surface step cyclo[CH(SiI)CHCHCHCH]* → (Cp)* + SiI* on the Si-terminated C54-TiSi2(111) surface by harmonic transition-state theory on RPBE//rev-vdW-DF2 (remark: the surface itself rearranges) → log10 of the reverse rate constant in s⁻¹ at 300 °C, per site at unit coverages 7.8
the reaction Al(CH3CH(CH2)CH3)2* + TiBr4* → Al(CH3CH(CH2)CH3)2Br* + TiBr3* on Al-terminated γ-TiAl(110) by harmonic transition-state theory on rev-vdW-DF2 (remark: this method missed its lab check on barriers; the program warned about an electronic state; close to its periodic image, so may depend on the cell's size) → log10 of the reverse rate constant in s⁻¹ at 300 °C, per site at unit coverages 12.0
the reaction Al(N(CH3)2)(acac)* → Al(N(CH3)2)* + acac* on Al-terminated θ-CuAl2(001), acac: acetylacetonate by harmonic transition-state theory on optB88-vdW//rev-vdW-DF2 (remark: the same calculation in rev-vdW-DF2 missed its lab check on barriers; the surface itself rearranges; DFT didn't follow the whole path) → log10 of the reverse rate constant in s⁻¹ at 300 °C, per site at unit coverages 7.2
reaction Cu(hfac)2* → Cu(hfac)* + hfac* on Cu(111), hfac: hexafluoroacetylacetonate by harmonic transition-state theory on RPBE//rev-vdW-DF2 → log10 of the reverse rate constant in s⁻¹ at 300 °C, per site at unit coverages 10.5, reactive sticking coefficient at 300 °C (log10) -9.3
SiCl3N(CH3)2* → N(CH3)2* + SiCl3* on Si-terminated tetragonal MoSi2(112) by harmonic transition-state theory on RPBE//rev-vdW-DF2 (remark: a lower path, on which other bonds change too, may exist; only an estimate, as no saddle converged) → log10 of the reverse rate constant in s⁻¹ at 300 °C, per site at unit coverages -7.4, reactive sticking coefficient at 300 °C (log10) -16.6
the reaction O3* → O2* + O* on Ru(0001) precovered with 1.3 PhEt per nm², 1.59 nm² cell, PhEt: ethylbenzene by harmonic transition-state theory on RPBE//rev-vdW-DF2 (remark: an adsorbed state may be short-lived; no saddle, as the path falls straight to the products; may be too fast, as any rise to the separated fragments isn't counted; a reactant or product has no intact minimum) → log10 of the reverse rate constant in s⁻¹ at 300 °C, per site at unit coverages -14.9
reaction of adsorbed Al(CH3)2 with adsorbed MoCl5 to form adsorbed Al(CH3)2Cl and MoCl4 on Mo(111) by harmonic transition-state theory on RPBE//rev-vdW-DF2 (remark: no saddle was found on the path; further bonds break past the saddle) → log10 of the reverse rate constant in s⁻¹ at 300 °C, per site at unit coverages 4.8
SiH3CH3* decomposition to CH3* + SiH3* on an Si-terminated IrSi(011) slab with axes labelled so that b < a < c by harmonic transition-state theory on RPBE//rev-vdW-DF2 (remark: it probably has a faster way to split; further bonds break past the saddle) → log10 of the reverse rate constant in s⁻¹ at 300 °C, per site at unit coverages -13.1, reactive sticking coefficient at 300 °C (log10) -19.6
the reaction BH* → B* + H* on Rh(111) precovered with 13.9 F per nm², 1.01 nm² cell by harmonic transition-state theory on RPBE//rev-vdW-DF2 (remark: an adsorbed atom has sunk below the surface; only an estimate, as no saddle converged) → log10 of the reverse rate constant in s⁻¹ at 300 °C, per site at unit coverages 5.6
Nb(CH3)2(a) + H(a) → Nb(CH3)(a) + CH4(a) on NbSi2(10-12) (Si-terminated) by harmonic transition-state theory on RPBE//rev-vdW-DF2 (remark: the surface itself rearranges; the saddle is only one stage's, and another may be higher; the path may not begin at the reactant's pose; DFT didn't follow the whole path) → log10 of the reverse rate constant in s⁻¹ at 300 °C, per site at unit coverages -4.2
elementary step Al(Me-amd)I2* → AlI2* + Me-amd* on the Al/Co-terminated CoAl (110) facet, Me-amd: N,N'-dimethylacetamidinate by harmonic transition-state theory on optB88-vdW//rev-vdW-DF2 (remark: the same calculation in rev-vdW-DF2 missed its lab check on barriers; a bond is so stretched that an adsorbate may be little more than its pieces; close to its periodic image, so may depend on the cell's size; only an estimate, as no saddle converged; further bonds break past the saddle) → log10 of the reverse rate constant in s⁻¹ at 300 °C, per site at unit coverages -5.1
reaction of surface-bound Mo(NH)Cl4 with one hydrogen adatom that leaves Mo(NH)Cl3 and HCl adsorbed on the Mo/N-terminated (001) face of beta-phase Mo2N by harmonic transition-state theory on RPBE//rev-vdW-DF2 (remark: the program warned about an electronic state; close to its periodic image, so may depend on the cell's size; only an estimate, as no saddle converged) → log10 of the reverse rate constant in s⁻¹ at 300 °C, per site at unit coverages -2.3
the reaction Al(N(CH3)2)2* + Ta(CH3)3Cl2* → Al(N(CH3)2)2Cl* + Ta(CH3)3Cl* on Al-terminated Al3Ta(110) by harmonic transition-state theory on optB88-vdW//rev-vdW-DF2 (remark: the same calculation in rev-vdW-DF2 missed its lab check on barriers; the program warned about an electronic state) → log10 of the reverse rate constant in s⁻¹ at 300 °C, per site at unit coverages -3.4
the reaction SiCl3N(C(CH3)(NCH3))(CH3)* → Me-amd* + SiCl3* on Ni-terminated δ-Ni2Si(100) (axes b < a < c), Me-amd: N,N'-dimethylacetamidinate by harmonic transition-state theory on r2SCAN+rVV10//rev-vdW-DF2 (remark: the same calculation in rev-vdW-DF2 missed its lab check on barriers; DFT didn't follow the whole path; further bonds break past the saddle) → log10 of the reverse rate constant in s⁻¹ at 300 °C, per site at unit coverages -1.5, reactive sticking coefficient at 300 °C (log10) 0.0
surface reaction CH3NC(CH3)NCH_ads → CH3NC(CH3)N_ads + CH_ads on RuAl(100), Al termination by harmonic transition-state theory on rev-vdW-DF2 (remark: this method missed its lab check on barriers; the program warned about an electronic state) → log10 of the reverse rate constant in s⁻¹ at 300 °C, per site at unit coverages 1.5
reaction of Al(CH3CH(CH2)CH3)3Cl* with Ir(CO)3* to give Al(CH3CH(CH2)CH3)2Cl* and Ir(CH3CH(CH2)CH3)(CO)3* on the Al/Ir-terminated (110) surface of IrAl by harmonic transition-state theory on rev-vdW-DF2 (remark: this method missed its lab check on barriers; an adsorbate has partly split; the barrier may be far too high, as the path may not begin at the reactant's lowest pose; the path may not begin at the reactant's pose) → log10 of the reverse rate constant in s⁻¹ at 300 °C, per site at unit coverages -10.8
elementary step Ta(NH3)Cl4* → Ta(NH2)Cl4* + H* on the N-terminated (10-11) surface of ε-phase TaN by harmonic transition-state theory on RPBE//rev-vdW-DF2 (remark: a bond is so stretched that an adsorbate may be little more than its pieces) → log10 of the reverse rate constant in s⁻¹ at 300 °C, per site at unit coverages -1.7
the reaction O3* → O2* + O* on Ir(111) precovered with 5.8 O per nm², 1.03 nm² cell by harmonic transition-state theory on RPBE//rev-vdW-DF2 (remark: no saddle was found on the path) → log10 of the reverse rate constant in s⁻¹ at 300 °C, per site at unit coverages 0.1, log10(sr) at 300 °C, with sr the reactive sticking coefficient without blocking by the layer 0.0
the reaction cyclo[C(CH2CH3)(SiI3)CHCHCHCH]* → (EtCp)* + SiI3* on Si-terminated NiSi2(111) by harmonic transition-state theory on RPBE//rev-vdW-DF2 → log10 of the reverse rate constant in s⁻¹ at 300 °C, per site at unit coverages -4.5, reactive sticking coefficient at 300 °C (log10) -17.3
CN(ads) → C(ads) + N(ads) on CoSi(100) with Co/Si termination by harmonic transition-state theory on RPBE//rev-vdW-DF2 (remark: the surface itself rearranges) → log10 of the reverse rate constant in s⁻¹ at 300 °C, per site at unit coverages 4.3
dissociation of Al(Me-amd)Cl2* to Al(Me-amd)Cl* and Cl* on Al/Sc-terminated Al3Sc(111), Me-amd: N,N'-dimethylacetamidinate by harmonic transition-state theory on optB88-vdW//rev-vdW-DF2 (remark: the same calculation in rev-vdW-DF2 missed its lab check on barriers; an earlier saddle may be higher) → log10 of the reverse rate constant in s⁻¹ at 300 °C, per site at unit coverages 9.5, reactive sticking coefficient at 300 °C (log10) 0.0
cleavage of hydrogen from surface-bound COOH, with CO2 and H both staying adsorbed, on TaSi2(10-12) terminated by silicon by harmonic transition-state theory on optB88-vdW//rev-vdW-DF2 (remark: the same calculation in rev-vdW-DF2 missed its lab check on barriers; the surface itself rearranges) → log10 of the reverse rate constant in s⁻¹ at 300 °C, per site at unit coverages 5.8
reaction Al(CH3CH(CH2)CH3)(N(CH3)2)* → Al(N(CH3)2)* + CH3CH(CH2)CH3* on Al-terminated Al3Ti(110) by harmonic transition-state theory on rev-vdW-DF2 (remark: this method missed its lab check on barriers; a lower minimum than the products' lies just after the saddle) → log10 of the reverse rate constant in s⁻¹ at 300 °C, per site at unit coverages 12.7
WOCl4* + SiCl3* → WOCl3* + SiCl4* step on the (112) surface of tetragonal WSi2 with Si termination by harmonic transition-state theory on r2SCAN+rVV10//rev-vdW-DF2 (remark: the same calculation in rev-vdW-DF2 missed its lab check on barriers; the surface itself rearranges; a lower path, on which other bonds change too, may exist; the barrier may be far too high, as the path may not begin at the reactant's lowest pose; further bonds break past the saddle) → log10 of the reverse rate constant in s⁻¹ at 300 °C, per site at unit coverages -8.8